First-principles data

[SevenNet-l3i5 (machine-learned potential)] Ge₂SSe, nanosheet: min. optical phonon freq. at Γ (imag. as negative) = 63.79 cm^-1
[DFT-PBE] N₈Nb₄Ta₃Zr [P3m1], +1% (0001) biaxial strain: volume = 11.0 Å³ per atom
[DFT-PBE] O₄TaTi [P-4m2]: magnetization M = 0.14 μB/atom
[DFT-PBEsol] Lu₂P₃Rb₃ [R-3m]: volume = 39.7 Å³ per atom
[MACE-MPA-0 (machine-learned potential)] CoAg [P-6m2], -1% uniaxial strain along [11-20]: strain energy per atom = 0.718 meV per atom, applied uniaxial stress (σ > 0 for tension) = -1.598 GPa
[SevenNet-0 (machine-learned potential)] CdF₆Li₂Zn [R3], +0.8% uniaxial strain parallel to [11-20]: strain energy per atom = 0.169 meV per atom, applied uniaxial stress (σ > 0 for tension) = 0.567 GPa
[PET-OMAD-S (machine-learned potential)] AlCo₂CuO₄ [C2/m]: volume = 9.8 Å³ per atom
[rev-vdW-DF2] CdO₂Pb [P4mm]: formation enthalpy = -1.03 eV/atom
[DFT (r2SCAN)] InAlNSb [P3m1], +1.5% shear strain between [11-20] and [1-100] (remark: doubtful): average band velocity magnitude at E_F = 4.352 10⁵ m/s
[PET-MAD-S 1.6+D3(BJ) (machine-learned potential)] GaInSe₂, nanosheet, -0.75% in-plane biaxial strain: min. optical phonon freq. at Γ (imag. as negative) = 43.33 cm^-1
[DFT-PBEsol] SSeW, nanosheet: avg. NN distance r_NN = 2.443 angstrom, thickness excluding van der Waals radii = 3.243 angstrom, unit cell dimension a = 3.207 angstrom, average distance from the W site to its 6 nearest neighbors = 2.462 angstrom
[GW (G0W0@PBE)] AlGa₂NP₂ [Imm2], pressure: 20 GPa: calculated band gap = 1.37 eV
[DFT-PBEsol] ISb₂Se₈ [I422] (remark: doubtful: it includes the strain energy of another functional's geometry): formation enthalpy = 0.04 eV/atom
[DFT-PBE] Sc3Ga3WO12 [R3]: calculated band gap = 3.34 eV
[PET-MAD-S 1.6 (machine-learned potential)] AlCu₂InSe₄ [P-3m1], +0.75% uniaxial strain parallel to [11-20]: volume = 24.1 Å³ per atom
[DFT (r2SCAN)] Cl₂PSbSn₂, nanosheet: calculated band gap = 1.10 eV
[DFT (r2SCAN)] Si7C [P3m1], on the lattice of Ge7C: electronic DOS in a window of about ±0.2 eV centered on the Fermi energy = 0.054 states/eV per atom
[PET-OMat-S (machine-learned potential)] hexagonal WO3 [P6/mmm], +1.5% shear strain between [11-20] and [1-100]: strain energy per atom = 1.532 meV per atom, shear stress τ = 2.083 GPa
[DFT (r2SCAN)] HfN₄NbZr₂ [R3m], +0.75% uniaxial strain parallel to [0001]: electronic DOS in a window of about ±0.2 eV centered on the Fermi energy = 0.351 states/eV per atom, strain energy per atom = 0.609 meV per atom, applied uniaxial stress (σ > 0 for tension) = 2.281 GPa
[hybrid DFT (HSE06)] BiSbTe3, sheet: ionization energy = 5.43 eV
[MS2] TaTe₄W, nanosheet, +2% in-plane biaxial strain: electronic DOS in a window of about ±0.2 eV centered on the Fermi energy = 0.636 states/eV per atom, strain energy per atom = 7.433 meV per atom, average in-plane stress (tensile positive) = 1.610 N/m
[PET-MAD-S 1.6+D3(BJ) (machine-learned potential)] γ-indium monoselenide [R3m], +0.5% (0001) biaxial strain: volume = 29.4 Å³ per atom
[PET-MAD-S 1.6 (machine-learned potential)] C₅HfSi₄ [R3m]: elastic modulus C11 = 400.3 GPa, elastic modulus C12 = 118.7 GPa, elastic modulus C13 = 75.96 GPa, elastic modulus C33 = 473.6 GPa, elastic modulus C44 = -38.16 GPa
[rVV10] S₄SnZr [P2/m]: formation enthalpy = -1.04 eV/atom